ωB97M-V//ωB97X-D3(BJ) run on post-reaction complex in the gas-phase reaction of MoOF4 with Si(NH2)3 to give MoOF3 and SiF(NH2)3, doublet; second reactant: a molecular model of a K centre, which is a threefold Si with an unpaired electron; surface modeled: silicon nitride (remark: not checked against measurements) finished: enthalpy at 298 K relative to the separated reactants = -444.3 kJ/mol
PW6B95-D3(BJ)//ωB97X-D3(BJ) run on entrance-channel complex of the gas-phase TaCl5 + SiH3N(CH3)2 → Ta(N(CH3)2)Cl4 + SiH3Cl exchange reaction, multiplicity = 1 (remark: not checked against measurements) finished: enthalpy at 298 K relative to the separated reactants = -83.6 kJ/mol
PBE0-D3(BJ)//ωB97X-D3(BJ) run on the reactant complex of the gas-phase protolysis SiHCl3 + N2H4 → SiHCl2NHNH2 + HCl, singlet (remark: not checked against measurements) finished: enthalpy at 298 K relative to the separated reactants = -33.3 kJ/mol
PW6B95-D3(BJ)//ωB97X-D3(BJ) run on gas-phase Ti(CH3)Cl3···BH3 adduct formed prior to ligand exchange to TiHCl3 and BH2CH3, multiplicity = 1 (remark: not checked against measurements) finished: enthalpy at 298 K relative to the separated reactants = -73.0 kJ/mol